According to RPBE//r2SCAN+rVV10, the reaction As4(g) → As4* (adsorption of a growth species) on clean InP(111)A-2×2 (1.80 nm² cell) (remark: not checked against measurements) has an adsorption energy (negative values indicate binding) of 0.13 eV. According to r2SCAN+rVV10 on rescaled rev-vdW-DF2 geometries, surface-bound atomic oxygen on rhodium (100) (most favorable site, 1.7 O atoms nm⁻²) (remark: the same calculation in rev-vdW-DF2 missed its lab check on pure metals) has a ΔE_ads for H₂O(g) + * → O* + H₂(g) (negative if exothermic) of 0.14 eV.